First-principles data

r²SCAN+rVV10//rev-vdW-DF2 gives the elementary step CH$_{2}$CH* + * → CH$_{2}$C* + H* on Ir(100) (remark: the same calculation in rev-vdW-DF2 missed its lab check) an activation energy from the adsorbed reactant of 0.80 eV.
HISS gives a vacancy–magnesium defect pair (v$_\text{O}$–Mg$_\text{In}$) in bixbyite In$_{2}$O$_{3}$ (Ia$\bar{3}$) (In site with O coordination number 6 and average bond distance 2.19 Å, supercell moment 1 μB for charge +2, 0 μB for charge +1, metastable atomic arrangement for charge +1) (remark: such values missed their lab check) a photon energy of vertical emission on electron capture at charge +2, if radiative of 1.31 eV.
r²SCAN-D4//ωB97X-D3(BJ) gives the gas-phase abstraction Ru(CH2CHCH2)2(cod) + OH → Ru(cyclo[CH2CH2CHCHCH2CHCHCH])(CH2CHCH2)2 + H2O (cod: 1,5-cyclooctadiene) (remark: the same calculation in ωB97M-V missed its lab check on transition metals' reaction enthalpies) a ΔH$_{rxn}$ at 298 K of -93.4 kJ/mol.
r²SCAN gives a Zn atom (bonded to 4 O at 1.98 to 2.07 Å) in amorphous indium gallium zinc oxide with an atomic ratio of In:Ga:Zn = 3:2:1 (melt-quench model no. 8, without defects) (remark: such values missed their lab check; a learned potential made the glass) a ⁶⁷Zn quadrupole coupling constant (C_Q) of 19.4 MHz and an asymmetry η$_{Q}$ of the quadrupole coupling tensor of 0.27.
HSE06 at r²SCAN's lattice gives a silicon–fluorine defect pair (Si$_\text{Hf}$–F$_\text{O}$) in o-HfO$_{2}$ (Pca2$_{1}$) (charge +1, at a 3-fold site of O, C1 symmetry, local vibrational mode: the 2nd highest of 3, mainly a stretch of O-Si) (remark: its lab check passed, but had no case like this) an ω$_{harm}$ of 933 cm^-1.
HISS gives substitutional technetium on the silicon site (Tc$_\text{Si}$) in α-quartz O$_{2}$Si (P3$_{2}$21) (M$_{tot}$ = 1 μ_B at q = +2, M$_{tot}$ = 2 μ_B at q = +1) (remark: such barriers missed their lab check, and real ones can be far lower) a classical barrier for hole capture at charge state +1 (configuration-coordinate diagram) of 0.02 eV and a Marcus barrier for hole capture in charge state +1 of 0.02 eV.
rev-vdW-DF2 predicts that Al(C2H5)3 adsorbed on Al/Cu-terminated η2-CuAl(001) (axes b < c < a) (remark: this method missed its lab check; some starts fell apart, so it may be short-lived) has an adsorption energy (negative values indicate binding) of -1.50 eV and a formation energy w.r.t. Al(s) + CH$_{4}$(g) + H$_{2}$(g) of 2.90 eV.
r²SCAN molecular dynamics predicts that one impact of a neutral 15 eV Ar atom on Si(100)-(2×1) surface with all dimers doubly occupied by H (one per dimer atom) (impinging normally, impact parameters 1.92 Å (Si, 1.2 Å below the top) and 0.14 Å (Si, 2.5 Å below the top), slab 0 K, depth below the host's uppermost atom, negative if above) (remark: one trajectory, not a mean) has a substrate kinetic energy E$_{k}$ at 48.3 fs of 2.50 eV, a substrate kinetic energy E$_{k}$ at 63.7 fs of 5.61 eV, a substrate kinetic energy E$_{k}$ at 147.3 fs of 2.53 eV, a substrate kinetic energy E$_{k}$ at 272.7 fs of 2.96 eV, a substrate kinetic energy E$_{k}$ at 389.3 fs of 3.45 eV and a substrate kinetic energy E$_{k}$ at 457.5 fs of 5.16 eV.
r²SCAN gives a Si dangling bond (backed by two N and one O) with an added NH$_{2}$ near the Si$_{4}$O$_{5}$N$_{2}$/Si(001) interface (distance from interface 1 into the amorphous Si$_{4}$O$_{5}$N$_{2}$: 4.1 Å) (remark: one site in one model; the site was built around H, so may be tight; a lower structure may be missing; the passivant also bonds to other atoms; not checked against measurements) a passivation energy relative to molecular N$_{2}$ and H$_{2}$, E$_{F}$ at Si mid-gap, negative when exothermic of -1.29 eV and an energy change on passivation by NH$_{3}$, giving off 1/2 H$_{2}$, with the Fermi level at the centre of the silicon band gap (negative if energy is released) of -0.30 eV.
harmonic transition-state theory on rev-vdW-DF2 gives Al(N(CH$_{3}$)$_{2}$)Cl* → Al(N(CH$_{3}$)$_{2}$)* + Cl* on the Al/Ru-terminated RuAl(110) surface (remark: this method missed its lab check on barriers) a log10(k$_{f}$/s⁻¹) at 200 °C of 9.4, a log10(k$_{f}$/s⁻¹) at 300 °C of 9.8, a log10(k$_{f}$/s⁻¹) at 400 °C of 10.2 and a base-10 logarithm of the per-site reverse rate constant in s⁻¹ at 300 °C and unit coverages of 11.1.
ωB97M-V/SMD//B3LYP-D4 gives Si–C bond breaking by HF molecules in aqueous solution for SiF$_{3}$–CH$_{2}$OH, a cluster model of an unexposed or plasma-treated low-k dielectric film (extra explicit waters: 3, etchant: 1 M, mechanism: associative) (remark: this method missed its lab check) a Δ‡G at 25 °C (greatest increase from the reactants or any preceding local minimum) of 127.2 kJ/mol, a log10 k (Eyring, per bond, k in s⁻¹, 25 °C, 1 M etchant) of -9.5 and a common logarithm of the per-bond second-order rate constant k$_{2}$ in L mol⁻¹ s⁻¹ (Eyring theory, 25 °C, infinite dilution) of -8.5.
r²SCAN+rVV10 predicts that the reaction Si-O + HCl → Si-Cl + H-O of one molecule with one Si-O bond in a-SiOₓ (x = 1.75, Si$_{40}$O$_{70}$ model) (at one 1.65 Å bond picked for a low transition state, with the attacked Si bonded to 3 O and 1 Si, and the leaving O to 2 Si at an angle of 135° to the bond, with the molecule beside it, before it reacts) (remark: the glass is a bond-switching model) has a net atomic charge on the attacked Si (Bader) of 2.44 e, a QTAIM charge of the leaving O atom of -1.64 e, a net Bader charge on the reacting molecule's Cl of -0.38 e and a Bader charge on the transferred H atom of 0.37 e.
r²SCAN+rVV10 predicts that initially bare anatase TiO2(001), after adsorbing 10.9 HCl per nm² (1.28 nm² cell) (remark: a rebuilt layer, which a real surface needn't reach; the starting surface has a lower form) has an initial mean Bader charge on lifted surface Ti with 4 bonds to added Cl of 2.29 e, a mean Bader charge after the modification, lifted surface Ti bonded to 4 Cl of the added atoms of 2.16 e, an average length on the unmodified surface of the back bonds to O that stay intact, for surface Ti later lifted and bonded to 4 added Cl of 1.968 angstrom and a ⟨d(Ti–O)⟩ after modification (unbroken back bonds, lifted surface Ti bound to 4 added Cl) of 2.125 angstrom.
DD-PBE0 on r²SCAN geometries predicts that interstitial W in a-SiOₓ with stoichiometry parameter x = 1.5 (ε$_{F}$ = E$_{g}$/2, referenced to the VBM) (remark: not checked against measurements; the glass is a bond-switching model; no lower charge was tried) has a thermodynamically stable charge state of 0.00 e.
DD-PBE0 on HSE06 geometries gives Mg on Zr's site next to N on O's site in monoclinic ZrO2 (P21/c) (charge 0, spin 1/2, on the O site with 3 Zr at a mean 2.09 Å, about C1 symmetry, nucleus: N with 1 O at 1.37 Å, 2 Zr at 2.24 to 2.26 Å and 1 Mg at 2.39 Å, part of the defect and with the most spin) an a$_{iso}$(¹⁴N) of 27.1 MHz, a ¹⁴N dipolar HFCC A$_{dip}$ (A∥ = A$_{iso}$ + 2A_dip) of 35.8 MHz, an e²Qq/h (¹⁴N) of -6.45 MHz and a Voronoi spin population of the atom of 0.697 electrons.
PBEsol ΔSCF on r²SCAN+rVV10 geometries gives a surface Ta atom (bonded to H and 10 Ta; level with the adsorbate-free surface's top heavy atom; one of 2 alike) beside reacted C2H4 (split into C2H2 (on Ta) and 2 × H (on Ta)) on bare Ta(110) surface (adsorption density 0.81 nm⁻²) (remark: other products may be lower) a Ta 4f7/2 core-level binding energy (CLBE, Fermi-level reference, aligned to one measured peak) of 21.89 eV and an E$_{B}$(Ta 4f7/2) − E$_{B}$(substrate Ta 4f7/2) of 0.33 eV.
RPBE on r²SCAN geometries predicts that dissolved Nb in RuTi (Pm-3m) (rich limits set by the pure elements or spontaneous vacancies, ignoring other compounds) (remark: the same calculation in r2SCAN missed its lab check) has an equilibrium activation energy Q for diffusion via Ti vacancies in the Ru-rich limit, measured from its lowest-energy site of 4.57 eV and an equilibrium activation energy Q for diffusion via Ti vacancies in the Ti-rich limit, measured from its lowest-energy site of 6.84 eV.
CCSD(T)//ωB97X-D3(BJ) predicts that the gas-phase dissociative ionization e⁻ + MoO2Cl(NMe2) → MoOCl(NMe2)⁺ + O + 2 e⁻ (remark: not checked against measurements; some of this molecule's thresholds have a large triples correction) has a thermodynamic threshold energy at 0 K of 13.96 eV.
PBEsol on HSE06 geometries gives a nitrogen–silicon defect pair (N$_\text{i}$–Si$_\text{Al}$) in wurtzite AlN (P6$_{3}$mc) (charge +1, spin 1/2, about Cs symmetry, nucleus: Al with 5 N at 1.85 to 2.20 Å, 2.2 Å from the atom with the most spin, mean of 2 alike) (remark: the isotropic part lacks core polarization) an isotropic component of the aluminum-27 hyperfine interaction of 20.9 MHz and an axial part b of the aluminum-27 hyperfine interaction (A∥ = A$_{iso}$ + 2b) of 2.82 MHz.
r²SCAN+rVV10 predicts that a surface Al atom (bonded to 6 Al, and to C of the adsorbate; 0.6 Å above the adsorbate-free surface's top heavy atom) beside reacted GaEt3 (split into C4H10Ga (on Al) and C2H5 (on Al)) on bare Al(111) (coverage 0.91 per nm²) (remark: other products may be lower) has a shortest Al–Al bond of 2.84 angstrom, a longest Al–Al bond length of 2.89 angstrom and a bond length between surface Al and adsorbate C of 2.02 angstrom.
ωB97M-V//ωB97X-D3(BJ) predicts that removal of a neutral NiPr$_{2}$ fragment from AsH$_{2}$(NiPr$_{2}$)⁺ in vacuum to leave AsH$_{2}$⁺ (remark: not checked against measurements; the ion is at best metastable) has a D(0 K) of 4.13 eV.
HSE06 gives substitutional aluminum (Al_In) with additional fluorine near the a-HfO$_{2}$/a-In$_{2}$O$_{3}$ heterointerface (distance from interface 1 into the amorphous In$_{2}$O$_{3}$: 6.7 Å) (remark: one site in one model; the glass itself may hold the carrier; includes a wider rearrangement of the stack; involves a charge at which the stack's own anions bond to each other; this method missed its lab check) a (+2/+1) charge transition level above the VBM of amorphous In$_{2}$O$_{3}$ of 1.27 eV and a (+1/-1) charge transition level above the VBM of amorphous In$_{2}$O$_{3}$ of 1.72 eV.
rev-vdW-DF2 gives the surface reaction MoF(a) → Mo(a) + F(a) over Si-terminated Mo$_{3}$Si(110) precovered by Si at 14.8 per nm² (supercell area of 1.35 nm²) (remark: this method missed its lab check on clean surfaces' barriers; the surface itself rearranges; the layer has a lower arrangement that the search missed; the barrier may be too high, as the path starts above the reactants' lowest state; the saddle has no imaginary mode on a rigid slab; a lower path, on which other bonds change too, may exist) an activation energy from the adsorbed reactant of 0.88 eV.
r²SCAN+rVV10 predicts that an Y monomer on bare InP(110) (remark: a lower site may have been missed; the adatom is metastable, as it's lower once it enters or rearranges the surface; it lies within the top layers, so is no ordinary adatom) has a nearest-neighbour distance to P at the preferred adsorption site of 2.67 angstrom, a vertical adatom height in the most favourable adsorption site, referenced to the clean surface's outermost atom of 0.19 angstrom, a net atomic charge from Bader analysis at the most stable site of 1.73 e and a size of the adatom's Hirshfeld spin moment at its lowest-energy binding site of 0.03 Bohr magnetons.